Crystal & Method & Energy change in the hop [eV] & Migration barrier [eV] \\
\hline
O hopping along Si²⁺-Si³⁺-O at a Si(001)/SiO2 interface, model B (entry 15: Si-Si 2.32 Å, Si-O-Si 138°) & r²SCAN (VASP, on a learned potential's structure) & 6.95 & 7.39 \\